Computed values

We ran r2SCAN meta-GGA on substitutional Al on the Si site at the Si-core 90° Shockley partial in the basal plane of SiC [P6₃mc, No. 186] (4H polytype, Burgers vector 1/3⟨1-100⟩, line along ⟨11-20⟩, glide plane (0001), core structure: glide set, with the double-period reconstruction, one defect per 12.3 Å of line) (remark: this method missed its lab check in Si) and found that its binding energy to the dislocation (positive = attractive) at a Fermi level 0.48 eV above the VBM is 1.28 eV and its binding energy to the dislocation (positive = attractive) at a Fermi level 2.4 eV above the VBM is 0.57 eV.
We ran RPBE on PBEsol geometries on Cu_Mo at the 71° mixed 1/2⟨111⟩ dislocation in Mo [Im-3m, No. 229] (Burgers vector b = 1/2⟨111⟩, ξ = ⟨111⟩, glide on (110), linear defect density of 1 per 8.1 Å) (remark: the same calculation in r2SCAN missed its lab check in other metals) and found that its segregation energy to the dislocation, sign chosen so that positive means attraction is 0.93 eV.
We ran HSE06 on r2SCAN geometries on Cr interstitial at the interstitial-type Frank partial dislocation in Si [Fd-3m, No. 227] (Burgers vector 1/3⟨111⟩, line along ⟨110⟩, fault plane (111), core structure: 5/7 ring, with every atom fourfold, one defect per 15.4 Å of line) (remark: the same calculation in r2SCAN missed its lab check) and found that its binding energy to the dislocation (positive = attractive) at a Fermi level 0.19 eV above the VBM is 0.49 eV and its binding energy to the dislocation (positive = attractive) at a Fermi level 0.8 eV above the VBM is 0.71 eV.
We ran dielectric-dependent r2SCAN hybrid on r2SCAN geometries on interstitial Ni at the core of the 30° Shockley partial dislocation with Ga core atoms in GaAs [F-43m, No. 216] (Burgers vector 1/6⟨112⟩, line along ⟨110⟩, glide plane (111), core structure: glide set, with its core atoms paired along the line, one defect per 16.0 Å of line) (remark: the same calculation in r2SCAN missed its lab check in Si) and found that its binding energy to the dislocation in charge state 0 (positive = attractive) is 0.58 eV.
We ran HSE06 on r2SCAN geometries on selenium on the nitrogen site at the undissociated basal-plane screw dislocation in GaN [P6₃mc, No. 186] (Burgers vector 1/3⟨11-20⟩, line along ⟨11-20⟩, core structure: shuffle set, in the middle of a six-membered ring, one defect per 12.7 Å of line) (remark: the same calculation in r2SCAN missed its lab check in Si) and found that its binding energy to the dislocation (positive = attractive) at a Fermi level 0.16 eV above the VBM is 1.20 eV and its binding energy to the dislocation (positive = attractive) at a Fermi level 2.98 eV above the VBM is 1.20 eV.
We ran DFT (PBEsol) on W-site Al impurity at the edge dislocation (b = 1/2⟨111⟩) in W [Im-3m, No. 229] (Burgers vector b = 1/2⟨111⟩, ξ = ⟨112⟩, glide on (110), linear defect density of 1 per 7.7 Å) (remark: the same calculation in r2SCAN missed its lab check) and found that its segregation energy to the dislocation, sign chosen so that positive means attraction is 0.71 eV.
We ran r2SCAN on PBEsol geometries on magnesium replacing iridium at the 60-degree (1/2)⟨110⟩ dislocation in Ir [Fm-3m, No. 225] (Burgers vector b = 1/2⟨110⟩, ξ = ⟨110⟩, glide on (111), linear defect density of 1 per 8.1 Å) (remark: this method missed its lab check in other metals) and found that its segregation energy to the dislocation, sign chosen so that positive means attraction is 0.70 eV.
We ran dielectric-dependent r2SCAN hybrid on r2SCAN geometries on substitutional Ga on the Ge site at the 30° Shockley partial dislocation in Ge [Fd-3m, No. 227] (Burgers vector 1/6⟨112⟩, line along ⟨110⟩, glide plane (111), core structure: glide set, with its core atoms paired along the line, one defect per 16.1 Å of line) (remark: the same calculation in r2SCAN missed its lab check in Si; an electronic state is unsure) and found that its binding energy to the dislocation in charge state -1 (positive = attractive) is 0.17 eV.